Simulation summary

C₁₄H₁₄Zr in Cc
functional: r²SCAN+rVV10
conduction-band effective mass: 2.80 mₑ